At the r²SCANh level, triclinic Al7InLa7O24V in P1 shows a mean atomic volume of 11.2 Å3/atom.
According to r²SCAN+rVV10, orthorhombic CaNi4Zn in Cmmm has a mean atomic volume of 13.7 Å3/atom.